Q: What does rev-vdW-DF2 give for adsorbed NiCl on NiSi(111) (mixed Ni/Si termination, 2.6 Si/nm² preadsorbed) (surface cell area 1.16 nm²)?
A: The closest Ni(ads)–Si(surf) contact is 2.21 Å, the closest Cl(ads)–Si(surf) contact is 2.25 Å and the adsorbate Ni–Cl bond length is 2.31 Å.